Calculated properties

According to DFT-HSE06, a Si dangling bond (backed by two Si and one O) with added SH near the interface of HfO2 on Si(001) (0.5 Å into the Si from interface 1, the upper (001) face of Si against HfO2) (remark: one site in one model; shallow levels aren't counted; a lower structure may be missing; the passivant also bonds to other atoms) has a Fermi-level-independent charge state within the band gap of Si of 0.00 e.
At the rev-vdW-DF2//r2SCAN+rVV10 level, the reaction PH2(tBu) → PH(tBu)* + H* (opening one of the surface's Si-O bonds; PH2(tBu) = (tert-butyl)phosphine) on dehydrated amorphous SiO₂ with 1.4 free OH groups per nm² and strained, exposed Si atoms (A = 1.45 nm² per cell) (remark: not checked against measurements; one patch of a glass that a learned potential made; the slab has a lower form) shows a ΔE_rxn (separated reactants → adsorbed products) of -0.66 eV.
At the harmonic transition-state theory on r2SCAN+rVV10//rev-vdW-DF2 level, SiH₃OC(CH₃)(CHC(CH₃)(O))* → SiH₃* + acac* on Mo(321) (acac: acetylacetonate) (remark: the same calculation in rev-vdW-DF2 missed its lab check on barriers; a lower, chelated state may have been missed; it probably has a faster way to split) shows a decadic logarithm of the forward rate coefficient in s⁻¹ at 200 °C of 11.2, a decadic logarithm of the forward rate coefficient in s⁻¹ at 300 °C of 11.5 and a decadic logarithm of the forward rate coefficient in s⁻¹ at 400 °C of 11.8.
At the ωB97M-V//ωB97X-D3(BJ) level, gaseous CMe2 (name: dimethylcarbon) (remark: a ground state's spin is unsure) shows a spin multiplicity of the ground state of 1.
At the DFT-r2SCAN level, an O atom (bonded to 2 Ga and 1 Zn; 2.94 Å from the defect) at interstitial H (charge -1; as H on metal; nearest metals Zn at 1.7 Å, Zn at 1.9 Å, Ga at 2.4 Å, Ga at 3.2 Å and Zn at 3.3 Å) in non-crystalline Ga-Zn oxide of metal composition Ga:Zn = 1:1 (remark: such values missed their lab check; a learned potential made the glass; usually not the lowest form at this charge) shows a C_Q(¹⁷O) of 4.85 MHz and an asymmetry parameter η of the electric field gradient tensor of 0.20.
At the transition-state theory on r2SCAN+rVV10 level, the reaction O-[C4H12NSi]* + Zr(NMe2)4 → O-Zr(NMe2)3* + [C4H12NSi]NMe2* (Zr(NMe2)4 = tetrakis(dimethylamido)zirconium) at a full inhibitor layer of bis(dimethylamino)dimethylsilane (bound by SiMe2(NMe2)2 + H* → SiC4H12N* + C2H7N; 2.3 per nm²), less one molecule per cell, on hydroxylated monoclinic ZrO2(-111), with 4.5 bridging OH per nm² (1.33 nm² cell, gas at 10 Pa) (remark: not checked against measurements; an unconfirmed saddle; other bonds change too; the product can fall back, so it assumes a further step that takes 1 s; with estimated vibrations) shows a log10 of the net rate per site in s⁻¹ at 150 °C, for this reaction in the absence of competing ones of -34.9, a log10 of the net rate per site in s⁻¹ at 250 °C, for this reaction in the absence of competing ones of -27.7 and a log10 of the net rate per site in s⁻¹ at 350 °C, for this reaction in the absence of competing ones of -25.1.
According to PBEsol (partly with r2SCAN force constants) + T-matrix and Boltzmann transport, Al_B in cubic AsB (No. 216) (neutral charge state) (remark: the same calculation in r2SCAN missed its lab check) has a defect concentration for a 10% reduction in lattice thermal conductivity at 300 K of 7e+17 per cm³ and a defect concentration for a 50% reduction in lattice thermal conductivity at 300 K of 8.2e+18 per cm³.
According to DFT (LDA), HfO₂ in space group Pca2₁ (No. 29) ((001) film with ε_xx = ε_yy = -2% in the film plane, monodomain, index 1 for the long axis, index 3 for the polarization direction relative to fluorite) (remark: not checked against measurements) has a C11 of 496 GPa, a C22 of 428 GPa, a C33 of 441 GPa, a C23 of 162 GPa, a C13 of 162 GPa and a C12 of 222 GPa.
At the DFT-PBEsol level, Hf-doped Cu(111)/bcc Ta(110) coincidence interface (one solute per 0.78 nm² of interface, lattice-matched at 14:10 surface cells with a 10.2° twist, mismatch strain of 3.1% and -2.7% taken up by Ta) (remark: not checked against measurements; an idealized interface, with no sites tried inside the Ta) shows a segregation energy at the most stable site, relative to a substitutional site in bulk Cu (negative = favorable segregation) of -0.38 eV.
At the r2SCAN-D4/SMD//B3LYP-D4 with no outer waters level, the aqueous conversion of [Ti(NH2O)(OH)3(H2O)] (roughly octahedral, singlet, ligand bound by 1 O on N and 1 amine N) to [Ti(NH2O)(OH)3] (trigonal bipyramidal, singlet, ligand bound by 1 O on N and 1 amine N) (balanced by liquid water; ligand, in any protonation state: hydroxylamine) (remark: not checked against measurements) shows a standard Gibbs energy change (ΔG°, 25 °C) of -5.8 kJ/mol.
At the r2SCAN+rVV10 level, anatase TiO₂ co-doped with 2 In on Ti and 2 Cl on O sites per 8 formula units (most stable configuration found, fully relaxed cell) (remark: this method missed its lab check; the anatase cell is probably only metastable; these methods wrongly put other TiO2 phases below rutile) shows a total energy with respect to the rutile phase of 64.5 meV per formula unit.
At the transition-state theory on optB88-vdW//r2SCAN+rVV10 level, Mo(CO)6 adsorbed on a full inhibitor layer of butyl(dimethylamino)dimethylsilane (bound by SiMe2(nBu)(NMe2) → SiC8H20N* + ½ H2; 2.0 per nm²) on bare (110) face of tungsten (A = 1.48 nm², P = 10 Pa) (remark: not checked against measurements; it binds more strongly between the inhibitors; with estimated vibrations) shows a log10(equilibrium coverage) of the molecularly adsorbed species at 250 °C, as a fraction of sites and with reactions neglected of -6.3.